Simulation summary

At the PBE0-D3(BJ) level, the gas-phase reaction Rh(acac)(chd) → Rh(chd) + acac (acac: acetylacetonato, chd: 1,3-cyclohexadiene) shows a Rh-O bond distance to the departing ligand in the reactant complex of 2.037 Å, a sum of Wiberg-Mayer bond orders to the leaving ligand of 0.69, a Bader charge of the leaving ligand in the reactant of -0.64 e and a vertical electronic dissociation energy (unrelaxed fragments) of 518 kJ mol⁻¹.